{"compound": "freestanding (110)-oriented ZrO2 thin film 8 cation layers thick, cut from the ferroelectric orthorhombic Pca2_1 phase", "system": "polar axis c, with 3 × (O added as a peroxide) on each face per 37 Å² cell", "method": "r2SCAN+rVV10", "remark": "not checked against measurements", "fraction of the bulk polar displacement present at the slab centre, along the bulk polar direction [%]": 95, "in-plane polar displacement of cations relative to anions at the film centre (magnitude) [angstrom]": 0.274, "out-of-plane polar displacement of cations relative to anions at the film centre (magnitude) [angstrom]": 0.000}
{"compound": "freestanding (001)-oriented HfO2 thin film 2 cation layers thick, cut from the ferroelectric orthorhombic Pca2_1 phase", "system": "polar axis c, with 2 H2O taken up on each face and 1 × (H⁺ taken off on the positive face and H⁺ added on the negative face) per 26 Å² cell", "method": "r2SCAN+rVV10", "remark": "not checked against measurements", "fraction of the bulk polar displacement present at the slab centre, along the bulk polar direction [%]": 112, "in-plane polar displacement of cations relative to anions at the film centre (magnitude) [angstrom]": 0.018, "out-of-plane cation displacement relative to the anions at the slab centre (towards the positive face) [angstrom]": 0.321}
{"compound": "freestanding (100)-oriented Hf0.5Zr0.5O2 thin film 6 cation layers thick, cut from the ferroelectric orthorhombic Pca2_1 phase", "system": "polar axis c, Hf and Zr in alternate planes, at +3% biaxial strain, bare", "method": "r2SCAN+rVV10", "remark": "not checked against measurements; it may have no barrier to the lower form; only metastable", "fraction of the bulk polar displacement present at the slab centre, along the bulk polar direction [%]": 84, "in-plane polar displacement of cations relative to anions at the film centre (magnitude) [angstrom]": 0.229, "out-of-plane cation displacement relative to the anions at the slab centre (towards the positive face) [angstrom]": 0.008}